DFT results

Within HISS, S_Si in the vicinity of the Si4O5N2/Si(001) interface (2.9 Å from interface 1 on the Si side) (remark: one site in one model; the same calculation in HSE06 missed its lab check) is found to have a transition level above valence band of Si (+2/+1) of 0.38 eV and a transition level above valence band of Si (+1/0) of 1.17 eV.

the CH3CH2OH* → CH3CHOH* + H* step on the (0001) facet of Ru precovered with 0.6 p-cymene per nm² (1.59 nm² cell, cymene: p-cymene) was studied in optB88-vdW//rev-vdW-DF2 (remark: the same calculation in rev-vdW-DF2 missed its lab check on clean surfaces' barriers; any barrier to entering the layer is left out), where its energy of the transition state relative to the gas-phase reactant equals -0.05 eV.

A Si-on-Y substitution neighboring a Si-on-Y substitution in cubic yttria in Ia-3 (charge +1, spin 1/2, on the Y site with 6 O at a mean 2.28 Å and the Y site with 6 O at a mean 2.28 Å, about C1 symmetry, nucleus: O with 1 Si at 1.66 Å and 3 Y at 2.56 to 2.81 Å, 2.56 Å from the atom with the most spin) was studied in r²SCAN on HSE06 geometries (remark: this charge is never the stable one), where its quadrupole coupling eQVzz/h of ¹⁷O equals -3.76 MHz and its net spin on the atom (in its Voronoi cell) equals 0.045 electrons.

A C atom (in C2H6InO3; bonded to 2 H, O and In) of the adsorbed product of the step O-InMe2* + O3 → O-InMe(CH2-OOOH)* (earlier: InMe3 binds at O-H and loses Me as CH4) on hydroxyl-terminated bixbyite In2O3(111) with 3.4 bridging OH groups per square nanometer (areal coverage of 0.56 per square nanometer) was studied in r²SCAN+rVV10 (remark: the product may have lower forms), where its bond length C-H equals 1.09 Å, its bond length C-O equals 1.43 Å, its bond length C-In equals 2.20 Å and its height above the adsorbate-free surface's top heavy atom equals 2.0 Å.

tetragonal (P42/nmc) HfO2 with Sc on 6.25% of the cation sites and Mo on 3.12% of the cation sites (stress-free, one quasi-random Hf29Sc2MoO64 cell) was studied in r²SCAN (remark: the same calculation in r2SCAN+rVV10 missed its lab check; the tetragonal cell is distorted, and is tetragonal only on average), where its mean static permittivity (at fixed strain) equals 46.6, its lowest principal static permittivity (at fixed strain) equals 18.8, its middle principal static permittivity (at fixed strain) equals 56.3 and its highest principal static permittivity (at fixed strain) equals 64.7.

Within r²SCAN, an O vacancy with extra N near the Ga-terminated GaAs(001)/Al2O3 interface (0.1 Å into the amorphous Al2O3 from interface 1, the upper cation-terminated (001) face of GaAs against Al2O3) (remark: one site in one model; one charge is only metastable; the same calculation in HSE06 missed its lab check) is found to have a transition level above valence band of GaAs (0/-1) of -0.09 eV.

Interstitial K neighboring a B-on-Si substitution in quartz (silicon dioxide) in P3_221 (charge 0, atom: K with 7 O at 2.41 to 3.12 Å, 1 B at 2.81 Å and 2 Si at 2.95 to 2.99 Å, part of the defect) was studied in r²SCAN ΔSCF (remark: such values missed their lab check, which had only other elements), where its core-level K 2p binding-energy shift (relative to interstitial K at charge +1) equals -1.31 eV, its initial-state part of the K 2p shift (relative to interstitial K at charge +1) equals -1.29 eV and its final-state (screening) part of the K 2p shift (relative to interstitial K at charge +1) equals -0.02 eV.

a parallel bilayer of WSi2N4 with its upper layer shifted 1/6 of the cell's long diagonal from AbBcBbA AbBcBbA stacking (at +4% biaxial strain, sites lettered from the bottom, anions in capitals, AbBcBbA BcCaCcB is at 1/3) was studied in r²SCAN+rVV10 (remark: not checked against measurements), where its energy relative to AbBcBbA BcCaCcB stacking equals 50.21 meV per unit cell, its interlayer spacing between the facing atomic planes equals 3.294 Å and its electrostatic potential step (vacuum above minus below) equals 36.9 mV.